Within r²SCAN, Cr₃O₈V (Immm) is found to have a V/N of 10 A^3/atom.

Within r²SCAN+U, CuF₈V (P2₁2₁2) is found to have a theoretical minimum vertical gap between the valence and conduction bands of 1.85 eV.

Within PBEsol, ErS (Fm-3m) is found to have an E_form of -2.1 eV/atom.

Within r²SCAN, AuCeSn (F-43m) is found to have an E_form of -0.9 eV/atom.

CrH₉Pu (P-6m2) was studied in r²SCAN, where its theoretical density equals 6.66 g/cm³, its decomposition energy (negative if stable) equals 91 meV atom⁻¹ and its cohesive energy equals 2.65 eV/atom.

Within r²SCAN, LiScSn (P6₃/mmc) (spin polarisation off) is found to have a B0 of 62 GPa.

Within r²SCAN+U, CsF₆GaNi (Imma) is found to have an E_form of -2.8 eV/atom.

Within r²SCAN, AgLiSe (P1) is found to have a theoretical density of 5.43 g/cm³, a decomposition energy (negative if stable) of 13 meV atom⁻¹ and a cohesive energy of 3.09 eV/atom.

Within r²SCAN+rVV10, O₂Pr₂Te (I4/mmm) is found to have an E_form of -3.2 eV/atom.

Within r²SCAN+U, with Eu²⁺ and U = 5 eV, EuO₄S (I4₁/amd) is found to have a position of the lowest unoccupied 4f level (r2SCAN+U) of 13.4 eV and an energy position of the topmost occupied 4f state from r²SCAN+U of 2.6 eV.

Within r²SCAN, CrPtSb (P2₁3) (spin polarisation off) is found to have a theoretical density of 10.95 g/cm³, a cohesive energy of 3.54 eV/atom and an electronic DOS g(EF) of 2.18 per eV per atom.

Within r²SCAN, Ni₂Sc₇Te₂ (Imm2) (spin polarisation off) is found to have an E_form of -0.7 eV/atom.